Computed values

Task: estimate the r2SCAN result for Ni5Ir (P-62m, hexagonal).
Answer: density of states N(E) averaged over approximately E_F ± 0.4 eV 1.187 states/eV per atom, spin polarisation near the Fermi level -68.53 % and largest local magnetic moment (spin contribution) 0.908 μ_B

Task: estimate the PBEsol result for As substituting for Al in MoSi2-type Au2Al (I4/mmm) (1 in 9).
Answer: density of states N(E) averaged over approximately E_F ± 0.4 eV 0.258 states/eV per atom

Q: What does PBEsol give for silver replacing copper in CuPdYLa (F-43m, cubic) (substitution level 1/8)?
A: The density of states N(E) averaged over approximately E_F ± 0.4 eV is 0.788 states/eV per atom.

Task: estimate the HISS result for a neutral tantalum vacancy in Pt2TaSSe5 (Cm, monoclinic) (36-atom host supercell).
Answer: density of states N(E) averaged over approximately E_F ± 0.4 eV 0.147 states/eV per atom

Task: estimate the PBEsol result for vanadium replacing niobium in Ru2NbTi (P4/mmm, tetragonal) (substitution level 1/8) (remark: doubtful: the cells may differ in a second way, such as a distortion that only some of them made, so their differences needn't come from the stated change).
Answer: density of states N(E) averaged over approximately E_F ± 0.4 eV 0.793 states/eV per atom

Q: What does r2SCAN give for a neutral copper vacancy in CuBa2GeSi2 (Fmmm, orthorhombic) (24-atom host supercell)?
A: The density of states N(E) averaged over approximately E_F ± 0.4 eV is 0.356 states/eV per atom.

Q: What does PBEsol give for TiMo2Si6 (C222)?
A: The density of states N(E) averaged over approximately E_F ± 0.4 eV is 0.363 states/eV per atom.

Q: What does r2SCAN+rVV10 give for a neutral indium vacancy in SnIn2MnO6 (R-3, rhombohedral) (30-atom host supercell) (remark: not the ground state)?
A: The density of states N(E) averaged over approximately E_F ± 0.4 eV is 0.029 states/eV per atom, the spin polarisation near the Fermi level is 99.48 %, the total magnetization of the cell is 12 μ_B and the largest local magnetic moment (spin contribution) is 4.471 μ_B.

Task: estimate the HSE06 result for neutral tellurium on the platinum site in Pt3SeTe5 (P31m, trigonal) (27-atom host supercell).
Answer: density of states N(E) averaged over approximately E_F ± 0.4 eV 0.281 states/eV per atom

Q: What does HSE06 give for neutral silicon on the germanium site (next to 1 Si and 3 Sn) in SnGe4Si9 (R3m, rhombohedral) (42-atom host supercell)?
A: The density of states N(E) averaged over approximately E_F ± 0.4 eV is 0.035 states/eV per atom.

Task: estimate the r2SCAN result for lanthanum replacing yttrium (next to 3 S and 3 Se) in Y8CSe3S4 (R-3m, rhombohedral) (substitution level 1/16).
Answer: density of states N(E) averaged over approximately E_F ± 0.4 eV 0.340 states/eV per atom

Q: What does PBEsol give for Pd substituting for Co (site 2 of 2) in TiCo4Al5 (P4/mmm) (1 in 16)?
A: The density of states N(E) averaged over approximately E_F ± 0.4 eV is 0.576 states/eV per atom.

Q: What does PBEsol give for Sn substituting for Ge in Sr2Pt3Al4Ge (P-4m2) (1 in 4)?
A: The density of states N(E) averaged over approximately E_F ± 0.4 eV is 0.483 states/eV per atom.

Q: What does r2SCAN give for CoZrTiSi2 (F222, orthorhombic)?
A: The density of states N(E) averaged over approximately E_F ± 0.4 eV is 0.596 states/eV per atom, the spin polarisation near the Fermi level is 35.25 %, the modulus of rigidity (Hill average) is 61.97 GPa, the Hill Young's modulus E_H is 163.5 GPa, the largest local magnetic moment (spin contribution) is 1.264 μ_B and the Poisson's ratio (Voigt–Reuss–Hill average) is 0.319.

Task: estimate the PBEsol result for a neutral palladium vacancy (site 1 of 4) in Pd8YSr3 (Cm, monoclinic) (36-atom host supercell).
Answer: density of states N(E) averaged over approximately E_F ± 0.4 eV 0.502 states/eV per atom

Task: estimate the HSE06 result for ZnLa2Si (P2_1/m, monoclinic).
Answer: density of states N(E) averaged over approximately E_F ± 0.4 eV 0.714 states/eV per atom

Task: estimate the r2SCAN+D3(BJ)+SOC result for nitrogen replacing carbon (next to 3 Nb and 3 V) in Ta2NbV2C5 (R-3m, rhombohedral) (substitution level 1/20) (remark: doubtful: the cells may differ in a second way, such as a distortion that only some of them made, so their differences needn't come from the stated change).
Answer: density of states N(E) averaged over approximately E_F ± 0.4 eV 0.365 states/eV per atom

Task: estimate the r2SCAN result for PdPtNi2GeTi (P4mm, tetragonal) (remark: doubtful: the average over energy may be far from the value at the Fermi level itself, and can even change the other way).
Answer: density of states N(E) averaged over approximately E_F ± 0.4 eV 0.456 states/eV per atom

Q: What does HSE06 give for cadmium replacing copper in Cu2YO4 (C2/c, monoclinic) (substitution level 1/8)?
A: The density of states N(E) averaged over approximately E_F ± 0.4 eV is 0.000 states/eV per atom, the total magnetization of the cell is 3 μ_B and the largest local magnetic moment (spin contribution) is 0.709 μ_B.

Q: What does HSE06 give for sulfur replacing nitrogen in InZnTi4N2 (P-6m2, hexagonal) (substitution level 1/8)?
A: The density of states N(E) averaged over approximately E_F ± 0.4 eV is 0.326 states/eV per atom.

Q: What does r2SCAN give for SnHgCu2SeTe3 (Cm, monoclinic)?
A: The density of states N(E) averaged over approximately E_F ± 0.4 eV is 0.128 states/eV per atom.

Q: What does PBEsol give for indium replacing copper (site 1 of 2) in Cu3AsS4 (I-42m, tetragonal) (substitution level 1/12)?
A: The density of states N(E) averaged over approximately E_F ± 0.4 eV is 0.324 states/eV per atom.

Task: estimate the r2SCAN result for hafnium replacing niobium (8-fold site) in Nb5Si3 (P6_3/mcm, hexagonal) (5% Hf doping).
Answer: density of states N(E) averaged over approximately E_F ± 0.4 eV 0.683 states/eV per atom

Task: estimate the r2SCAN result for a neutral scandium vacancy (site 2 of 2) in Sc2SeS (R3m, rhombohedral) (52-atom host supercell) (remark: doubtful: the average over energy may be far from the value at the Fermi level itself, and can even change the other way).
Answer: density of states N(E) averaged over approximately E_F ± 0.4 eV 0.335 states/eV per atom